{"compound": "La₂HfO₅", "space_group": "No. 62", "method": "r2SCAN meta-GGA", "electrons per atom (filled shells, La 5d)": 1.1, "band centre from the valence band top (filled shells, La 5d) [eV]": -1.95, "electrons per atom (filled shells, La 4f)": 0.2, "band centre from the valence band top (filled shells, La 4f) [eV]": -0.93, "electrons per atom (filled shells, Hf 5d)": 1.7, "band centre from the valence band top (filled shells, Hf 5d) [eV]": -2.62}
{"compound": "Cr5Ir", "space_group": "Cmmm", "method": "r2SCAN meta-GGA", "wavelength (dip in reflectance) [nm]": 490, "reflectance (dip in reflectance) [%]": 50}
{"compound": "Nb₂AlB₆", "space_group": "No. 191", "method": "r2SCAN meta-GGA", "field gradient Vzz (Nb) [×10²¹ V/m²]": 3.49, "field gradient's asymmetry (Nb)": 0.00, "quadrupole coupling size (Nb) [MHz]": 27.0, "highest NQR line (Nb) [MHz]": 4.50, "field gradient Vzz (Al) [×10²¹ V/m²]": 0.80, "field gradient's asymmetry (Al)": 0.00}
{"compound": "C6H14Cl4N4", "space_group": "Pnnm", "method": "r2SCAN+rVV10", "hydrostatic bulk modulus [GPa]": 25.1}
{"compound": "Y₂SiS₅", "space_group": "No. 14", "method": "r2SCAN meta-GGA", "r2SCAN gap without the coupling [eV]": 2.77}
{"compound": "Ti₆Ga₂C", "space_group": "No. 225", "method": "r2SCAN meta-GGA", "field gradient Vzz (Ti) [×10²¹ V/m²]": -8.64, "field gradient's asymmetry (Ti)": 0.00, "quadrupole coupling size (Ti) [MHz]": 51.6, "highest NQR line (Ti) [MHz]": 11.1, "field gradient Vzz (Ga) [×10²¹ V/m²]": 0.00, "field gradient Vzz (C) [×10²¹ V/m²]": 0.00}
{"compound": "La₂Pt₆Sb", "space_group": "No. 12", "method": "r2SCAN meta-GGA", "remark": "metallic, and in good metals electrons carry most of the heat", "bulk over shear modulus": 3.40, "longitudinal sound speed [km/s]": 3.80, "transverse sound speed [km/s]": 1.75, "mean sound speed [km/s]": 1.97, "Debye temperature [K]": 216, "minimum lattice thermal conductivity [W/(m K)]": 0.55}
{"compound": "Cs₃Tl₃CuBr₈", "space_group": "No. 12", "method": "r2SCAN+rVV10", "formation energy [eV per atom]": -1.20}
{"compound": "Li2HgPdBr6", "space_group": "P1", "method": "r2SCAN+rVV10", "nearest neighbours (Pd–Br) [Å]": 2.45, "nearest neighbours (Hg–Br) [Å]": 2.50, "nearest neighbours (Li–Br) [Å]": 2.59}
{"compound": "C₁₈H₃₄CoN₄O₁₄", "space_group": "No. 2", "method": "HSE06 hybrid DFT", "calculated least direct gap [eV]": 4.10}
{"compound": "Mg7(HPO4)4(PO4)2", "space_group": "P-1", "method": "r2SCAN meta-GGA", "elastic constant (C24) [GPa]": -0.1, "elastic constant (C25) [GPa]": -0.5, "elastic constant (C26) [GPa]": -2.0, "elastic constant (C34) [GPa]": -4.6, "elastic constant (C35) [GPa]": -10.6, "elastic constant (C36) [GPa]": -2.2}
{"compound": "Rb4AuBrCl2", "space_group": "I4/mmm", "method": "r2SCAN meta-GGA", "r2SCAN gap without the coupling [eV]": 4.01}